Calculated properties

bixbyite In2O3 (space group Ia-3), interstitial O next to interstitial O, charge -2, atom: In with 7 O at 2.14 to 2.27 Å, 2.1 Å from the defect / r²SCAN / In Bader charge q (ground state): 1.97 e / Bader charge difference Δq of In (defective minus pristine crystal): 0.04 e